DFT results

- a single Mo adatom on Cu(110): transition-state theory on RPBE with r2SCAN+rVV10's prefactor (remark: the same calculation in r2SCAN+rVV10 missed its lab check on barriers; the adatom is metastable, as it's lower once it enters or rearranges the surface; functionals disagree on its spin) single-path hopping rate in the second most favorable direction at 25 °C 6.4e-09 s⁻¹, single-path hopping rate in the second most favorable direction at 100 °C 9.4e-05 s⁻¹, single-path hopping rate in the second most favorable direction at 250 °C 5.3 s⁻¹, single-path hopping rate in the second most favorable direction at 400 °C 2300 s⁻¹